* interstitial H at the coincidence interface of C54 TiSi2(001) with N-terminated wurtzite AlN(000-1), one solute atom per 0.79 nm², matched at 4:9 surface cells, rotated by 0.1°, AlN strained by 2.5% and 1.9%, with a the shortest axis and c the longest: DFT-r2SCAN (remark: not checked against measurements; an idealized interface, with no sites tried inside the AlN) ΔE_seg for the preferred segregation site, vs an interstitial site in bulk TiSi₂ (<0 = bound) -0.73 eV